3R graphite (carbon), biaxially strained by -1.2% in the (0001) plane by r²SCAN+rVV10 → energy relative to the unstrained cell 10.65 meV/atom, mean in-plane stress, positive in tension -16.46 GPa
Ag2TiCrS4 in P2/m by r2SCAN meta-GGA (remark: doubtful; without LO-TO splitting) → highest zone-center phonon 433 cm⁻¹
PtSO4 in I-4 by r2SCAN meta-GGA → volume 12 Å³ per atom
Cu2RhTi in I4/mmm by HISS+SOC → density of states within about 0.2 eV of the Fermi level 0.294 states/eV per atom, mean Fermi velocity 5.335 10⁵ m/s
ZnHg2SeTe2 in P3m1 by DFT (PBEsol) → theoretical band gap 0.0 eV
RuRh3 in Pm-3m by DFT (PBEsol) → lowest optical phonon at the zone centre (negative if imaginary) 180.3 cm⁻¹
Al2ZnGeN4 in I-42m by DFT (PBEsol) → formation energy -0.9 eV per atom
3R-niobium diselenide, -0.5% axial strain in the [11-20] direction by GFN1-xTB (tight binding) (remark: doubtful: it relaxed to a cell whose proportions differ from the given one's by over 8%) → density of states within about 0.2 eV of the Fermi level 1.488 states/eV per atom, mean Fermi velocity 1.238 10⁵ m/s, energy relative to the unstrained cell 0.034 meV/atom, uniaxial stress, positive in tension -0.237 GPa
Bi2ZrHfS2 in Imm2 by DFT (PBEsol) → theoretical band gap 0.0 eV
MgCaCs2Sb2 in P-4m2 by DFT (PBEsol) → long-wavelength refractive index (mean over directions) 2.678
Al2NP in Pmn21 by DFT (PBEsol) → elastic Debye temperature 581.9 K
PdTl2Cl3Br in Amm2, -0.8% axial strain in the [001] direction by r2SCAN meta-GGA (remark: without LO-TO splitting) → highest zone-center phonon 314 cm⁻¹
Zr6PtIn in Pm-3 by HSE06 hybrid DFT → formation energy -0.4 eV per atom
Zr3P4 in I-43d by HSE06 hybrid DFT → formation energy -1.3 eV per atom
Cu4AgRh in F-43m by DFT (PBEsol) → density of states within about 0.2 eV of the Fermi level 0.438 states/eV per atom, shear modulus (Hill average) 66.15 GPa, Young's modulus (Hill average) 175.9 GPa, elastic constant C11 240.2 GPa, elastic constant C12 137.8 GPa, elastic constant C44 78.50 GPa
Sn2Ge3Se2Te3 in Cm by r2SCAN meta-GGA → volume 28 Å³ per atom